Compound  Case  Functional  Remark  Result
solute Nb at a Σ = 3 (110) twist boundary in BCC Mo  A = 0.84 nm² per solute  RPBE  only its sign in r2SCAN was checked against measurements  Rice-Wang change in work of separation per solute atom, solute at its most stable site on either fracture surface (negative if embrittling) -0.19 eV
C at the Σ7 (321)[-111] symmetric tilt grain boundary in fcc Cu  one solute atom per 0.96 nm²  RPBE  only its sign in r2SCAN was checked against measurements  effect of solute on work of separation, per solute atom, Rice-Wang (positive = cohesion-enhancing, negative = embrittling), without solute rearrangement to other surface sites 0.16 eV